Formula, Space group, System, Theory, Remark, Result
cubic diamond (C), -, "gold substitutional (Au_C), charge 0, spin 3/2, about Td symmetry, nucleus: C with 3 C at 1.49 Å and 1 Au at 1.91 Å, 1.91 Å from the atom with the most spin, mean of 4 alike", r2SCAN on HSE06 geometries, in a test radical the isotropic part was over 25% off the all-electron value, isotropic ¹³C hyperfine coupling constant 24.1 MHz; axial component b of the carbon-13 hyperfine tensor (A∥ = a + 2b) 15.5 MHz
4H-SiC, "P6₃mc, No. 186", "fluorine incorporated on the carbon sublattice neighboring phosphorus incorporated on the carbon sublattice (F_C–P_C), 4H polytype, charge +1, spin 1/2, on the quasi-cubic site of C and the quasi-cubic site of C, about C1 symmetry, nucleus: C with 4 Si at 1.88 to 1.89 Å, 4.95 Å from the atom with the most spin", DD-PBE0 on HSE06 geometries, -, isotropic ¹³C hyperfine coupling constant 27.5 MHz; axial component b of the carbon-13 hyperfine tensor (A∥ = a + 2b) 4.00 MHz; Voronoi spin population of the atom 0.036 electrons